First-principles data

DFT (r2SCAN) gives HfMo2TiO8 (P2/m) (+1.5% uniaxial strain along [001], other dimensions held) a mean distance to the nearest neighbour of 2.014 Å, a shortest distance from O to its first shell of neighbours of 1.989 Å and a longest distance from O to its first shell of neighbours of 2.111 Å.